Calculated properties

monoclinic SrAu2Sn2 [P21/m]; r²SCAN; shear elastic modulus 15.9 GPa; E-modulus 44.4 GPa; Poisson's coefficient ν 0.39; crystal density 9.48 g/cm^3; K 68.3 GPa; universal anisotropy factor AU 1.0
ScMgPt2Ga4 [Amm2]; r²SCAN; shear elastic modulus 45.0 GPa; E-modulus 120 GPa; Poisson's coefficient ν 0.33; crystal density 9.05 g/cm^3; K 116 GPa; universal anisotropy factor AU 1.1
trigonal SrPdPt2Ge2 [P-3m1]; r²SCAN; shear elastic modulus 37.8 GPa; E-modulus 101 GPa; Poisson's coefficient ν 0.34; crystal density 10.4 g/cm^3; K 96.2 GPa; universal anisotropy factor AU 2.0
CaCr3O(PO4)3 [P21/m]; r2SCAN+U; shear elastic modulus 60.1 GPa; E-modulus 153 GPa; Poisson's coefficient ν 0.27; crystal density 3.53 g/cm^3; K 107 GPa; universal anisotropy factor AU 0.89
monoclinic IrSi [P21/c]; r²SCAN; shear elastic modulus 105 GPa; E-modulus 273 GPa; Poisson's coefficient ν 0.30; crystal density 13.3 g/cm^3; K 212 GPa; universal anisotropy factor AU 0.80; vs lab value: IrSi (Pnma): density 13.1 g/cm³
Sr2CuZnO2Se2 [P3m1]; r²SCAN; shear elastic modulus 27.7 GPa; E-modulus 72.4 GPa; Poisson's coefficient ν 0.31; crystal density 5.07 g/cm^3; K 61.5 GPa; universal anisotropy factor AU 0.08
tetragonal SrTeO4 [I41/a]; r²SCAN; shear elastic modulus 36.5 GPa; E-modulus 94.0 GPa; Poisson's coefficient ν 0.29; crystal density 5.20 g/cm^3; K 73.1 GPa; universal anisotropy factor AU 0.54
cubic CsEuCl3; r2SCAN+rVV10; shear elastic modulus 13.0 GPa; E-modulus 33.4 GPa; Poisson's coefficient ν 0.28; crystal density 3.74 g/cm^3; K 25.7 GPa; universal anisotropy factor AU 2.8
monoclinic Y2Co [C2/m]; r²SCAN; shear elastic modulus 27.8 GPa; E-modulus 70.3 GPa; Poisson's coefficient ν 0.26; crystal density 5.24 g/cm^3; K 48.5 GPa; universal anisotropy factor AU 0.16
orthorhombic ZnGeAsP [I212121]; r²SCAN; shear elastic modulus 49.3 GPa; E-modulus 122 GPa; Poisson's coefficient ν 0.24; crystal density 4.79 g/cm^3; K 76.9 GPa; universal anisotropy factor AU 0.48
rhombohedral SrCuAu4Ga2 [R-3m]; r²SCAN; shear elastic modulus 21.1 GPa; E-modulus 58.2 GPa; Poisson's coefficient ν 0.38; crystal density 11.4 g/cm^3; K 77.3 GPa; universal anisotropy factor AU 1.5
orthorhombic Mn5Ga [Cmmm]; r²SCAN; shear elastic modulus 54.5 GPa; E-modulus 134 GPa; Poisson's coefficient ν 0.23; crystal density 6.51 g/cm^3; K 83.1 GPa; universal anisotropy factor AU 1.6